DFT results

gas-phase reaction As(OiPr)3 → As(OH)(OiPr)2 + propene
functional: r2SCAN-D4//PBE0-D3(BJ)
remark: not checked against measurements
reaction enthalpy at 298 K: 64.4 kJ mol⁻¹

the reaction AlCl2* + NiCl2* → AlCl3* + NiCl* on Al/Ni-terminated NiAl(110)
functional: r2SCAN+rVV10//rev-vdW-DF2
remark: this method puts whole depositions too far uphill
reaction energy relative to isolated adsorbed species, without coadsorbate interactions: -0.04 eV

Be-doped rock-salt MgO (4 Be replacing Mg in 16 formula units), one quasi-random cell, (111) film clamped to the lattice of NbN, space group P1, pseudocubic axes a ≤ b ≤ c
functional: r2SCAN+rVV10
remark: this method missed its lab check; the rock-salt cell is probably only metastable; the rock-salt cell is far from its ideal form; for one orientation of the dopants; r2SCAN+rVV10 missed a lab check of how strain shifts anatase's soft mode
wavenumber of the soft transverse optical phonon polarised along a: 656 cm⁻¹
frequency of the soft mode polarized along b: 180 cm⁻¹
soft-mode frequency ω_s in the c direction: 161 cm⁻¹
a-axis soft-mode contribution normalized to the a-axis ionic dielectric constant: 0.13
soft-mode fraction of the ionic dielectric tensor component ε_ion,bb: 0.15
soft-mode fraction of the ionic dielectric constant along c: 0.12

two-atom system of uncharged Sn and Cs in free space, lowest state identified, atoms colliding head-on, vs. initial relative kinetic energy
functional: scalar-relativistic MP2
remark: not checked against measurements
classical turning point at 1 eV: 2.519 Å
classical turning point at 3 eV: 2.289 Å
classical turning point at 10 eV: 1.960 Å
classical turning point at 30 eV: 1.643 Å
classical turning point at 100 eV: 1.296 Å
classical turning point at 300 eV: 1.016 Å

monoclinic InGaZnO₄ (IGZO) in P2/m, Cr_Ga defect, ordered cation arrangement, most stable geometry at each charge q
functional: r²SCAN
remark: the supercell may bias an open shell's anisotropy; not checked against measurements
minimum principal component of the elastic dipole tensor for q = 0 (positive = expansive): -0.6 eV
middle principal value of the elastic dipole tensor P_ij at q = 0 (positive = expands the crystal): 0.0 eV
largest principal value of the elastic dipole tensor in charge state 0 (positive for lattice expansion): 4.2 eV

bare bixbyite In2O3(111), reaction In(dmae)3* + 3 H* (on O) → In vacancy holding 3 H + In(dmae)3(g) (dmae = 2-dimethylaminoethoxide) at a top In atom (originally bonded to 5 O), 1.78 nm² cell
functional: r2SCAN+rVV10
remark: not checked against measurements; a state may be metastable; crowded by its periodic images; the last uptake includes an O atom's return to its site
energy required for desorption of the etch product: 4.04 eV

clean (110) surface of tungsten, reaction [C2H6N]* + HfI4 → I* + [C2H6N]HfI3 at a full inhibitor layer of bis(dimethylamino)dimethylsilane (bound by SiMe2(NMe2)2 → SiC4H12N* + C2H6N*; 1.3 per nm²), supercell area of 1.48 nm²
functional: r2SCAN+rVV10
remark: an unconfirmed saddle
Bader partial charge on the reacting W atom in the transition-state structure: 0.00 e
Bader partial charge on the reacting N atom in the transition-state structure: -1.18 e
Bader partial charge on the reacting Hf atom in the transition-state structure: 1.97 e
Bader partial charge on the reacting I atom in the transition-state structure: -0.52 e

MoSi2 in I4/mmm, free-standing 1.81 nm thick (110) film, 8 atomic layers, with 5.6 O atoms/nm² adsorbed in an ordered layer on the top face, 300 K, current along [1-10]
functional: PBEsol on rescaled r2SCAN geometries
remark: not checked against measurements
conductance per unit width in the ballistic limit (Fermi energy shifted by -0.2 eV): 5.07 G₀/nm
conductance per unit width in the ballistic limit (Fermi energy shifted by -0.1 eV): 4.70 G₀/nm
conductance per unit width in the ballistic limit (Fermi energy shifted by +0.1 eV): 7.32 G₀/nm
conductance per unit width in the ballistic limit (Fermi energy shifted by +0.2 eV): 6.97 G₀/nm